First-principles data

| Crystal | Space group | Case | Functional | Remark | Result |
|---|---|---|---|---|---|
| Ag₂Cu₃(100) slab | P4/mmm, tetragonal | 4.2 Å slab | HISS | - | theoretical band gap 0.00 eV |
| AsRhZr | F-43m, cubic | - | PET-OMat-S (machine-learned potential) | - | lowest optical phonon at the zone centre (negative if imaginary) 182.4 cm⁻¹ |
| CaRhSb₂(100) slab | P4/nmm, tetragonal | 10.8 Å slab | vdW-DF3-opt1 | doubtful: it includes the strain energy of another functional's geometry | surface energy 0.88 J/m2 |
| HfSeTe | Cm, monoclinic | Sb_Te (site 4 of 5), 1/10 substitution | DFT (LDA) | - | density of states within about 0.4 eV of the Fermi level 0.249 states/eV per atom |
| Hf₅Sn₃ | P6₃/mcm, hexagonal | - | DFT (LDA) | - | density of states within about 0.4 eV of the Fermi level 0.631 states/eV per atom |
| TaMoSSe3 | P3m1 | P substituting for S (next to 3 Mo), 1 in 6 | rVV10 | - | substitution energy 1.55 eV |
| NaAgN2O4 | Fdd2 | neutral N vacancy (site 2 of 2), 32-atom cell | mBEEF | - | net spin moment of the cell 1 μB; largest spin moment on one atom 0.447 μB |
| ordered Ba₀.₅Sr₀.₅F | - | film with its surfaces parallel to the (11-20) planes, roughly 9 angstroms thick, using the ordered phase's crystallographic axes, outermost barium atoms replaced by radium | hybrid DFT (HSE06) | - | theoretical band gap 0.00 eV |
| AlGa₆Mg | P4/mmm, tetragonal | neutral v_Mg, supercell of 32 atoms | DFT (r2SCAN) | - | density of states within about 0.4 eV of the Fermi level 0.348 states/eV per atom |
| Ag₃Sn | Pm-3m, cubic | - | DFT (r2SCAN) | - | lattice constant a 4.226 Å |
| BaNb₇O₉ | P4/mmm, tetragonal | Ag_Nb (site 3 of 3), with 7.14% silver | N12 | - | density of states within about 0.4 eV of the Fermi level 0.331 states/eV per atom |
| BaPt4Si4 | I4/m | - | MACE-MPA-0 (machine-learned potential) | without LO-TO splitting | highest zone-center phonon frequency 370 cm-1 |